Calculated properties

We ran r²SCAN+D3(BJ) on α-As2Te3 in C2/m (-1.5% uniaxial strain along [001]) and found that its energy difference ΔE with respect to the unstrained lattice is 0.765 meV per atom and its applied uniaxial stress (σ > 0 for tension) is -0.568 GPa.

We ran OFR2 on CaNiSn in P4/nmm, #129 and found that its DOS within ~0.2 eV of E<sub>F</sub> is 0.718 states/eV per atom.